DFT results

Compound & Case & Functional & Remark & Result \\
\hline
amorphous Y2O3 & interstitial Mg & HSE06 hybrid DFT & this method failed its lab check; a learned potential made the glass & SD of the (+2/+1) level above E$_{V}$ over sites 0.25 eV; SD of the (+1/0) level above E$_{V}$ over sites 0.39 eV; SD of the (+2/0) level above E$_{V}$ over sites 0.28 eV \\
non-crystalline Sc$_{2}$O$_{3}$ & $\mathrm{Br_{O}}$ & HSE06 hybrid DFT & this method failed its lab check; a learned potential made the glass & SD of the (+1/0) level above E$_{V}$ over sites 0.12 eV; SD of the (0/-1) level above E$_{V}$ over sites 0.11 eV \\
non-crystalline Al$_{2}$O$_{3}$ & $\mathrm{Ba_{Al}}$ & HSE06 hybrid DFT & this method failed its lab check; a learned potential made the glass; the carrier often lies away from the defect & SD of the (0/-1) level above E$_{V}$ over sites 0.14 eV \\
amorphous GeO2 & interstitial Cu & HSE06 hybrid DFT & this method failed its lab check; a learned potential made the glass & SD of the (+2/+1) level above E$_{V}$ over sites 0.48 eV; SD of the (+1/0) level above E$_{V}$ over sites 0.31 eV; SD of the (0/-1) level above E$_{V}$ over sites 0.28 eV; SD of the (+1/-1) level above E$_{V}$ over sites 0.13 eV \\